{"formula": "beta-Ga2O3", "sg": "C2/m", "case": "Sr on Ga's site, on the Ga site with 6 O neighbours at a mean 2.00 Å, net spin 1 μB at charge +2 and 2 μB at charge +1", "xc": "HSE06", "remark": "the same atoms are lower as another defect; the spin is unsure; may be a broken-symmetry spin state", "transition level above valence band (+2/+1) [eV]": 0.38, "transition level below conduction band (+2/+1) [eV]": 3.83}
{"formula": "the reaction Cu(hfac)(cod)(g) + 3/2 [AlI3]2(g) + 7/2 H2(g) → CuAl2(s) + Al(hfac)I2(g) + cod(g) + 7 HI(g)", "case": "cod: 1,5-cyclooctadiene, hfac: hexafluoroacetylacetonate", "xc": "RPBE//rev-vdW-DF2", "remark": "this method missed its lab check, putting depositions too far uphill", "electronic reaction energy [eV]": 4.90, "reaction free energy with each gas at 1 bar (200 °C) [eV]": 2.45, "reaction free energy with each gas at 1 bar (300 °C) [eV]": 2.00, "reaction free energy with each gas at 1 bar (400 °C) [eV]": 1.55}
{"formula": "amorphous ternary oxide containing indium and zinc in a mole ratio of 1 to 3", "case": "O atom (neighbours Zn at 1.92 Å (which has 3 O), Zn at 2.01 Å (4 O), Zn at 2.05 Å (4 O), Zn at 2.07 Å (6 O); 2.24 Å from the defect) at an O vacancy with one H 3.2 Å away (charge -1; as H on metal; the missing O was bonded to 4 Zn; the metals nearest to the vacant site are Zn at 1.5 Å, Zn at 1.6 Å, Zn at 2.0 Å, Zn at 2.7 Å and Zn at 3.2 Å)", "xc": "r2SCAN", "remark": "such values missed their lab check; a learned potential made the glass; it may ionize in a larger cell; metals trap two of the electrons, and in HSE06 such forms are almost never as stable as charge +1", "quadrupole coupling C_Q of ¹⁷O [MHz]": -2.80, "field-gradient asymmetry η": 0.79}
{"formula": "monoclinic ZrO2", "sg": "P21/c", "case": "Ni on Zr's site, charge -2, spin 1, about C1 symmetry, nucleus: Zr with 7 O at 1.97 to 2.33 Å, 3.8 Å from the atom with the most spin", "xc": "HSE06", "remark": "hardly checked against measurements for such a metal; the isotropic part is numerically unsure by about 3 MHz; the isotropic part lacks core polarization", "isotropic ⁹¹Zr hyperfine coupling a [MHz]": -4.41}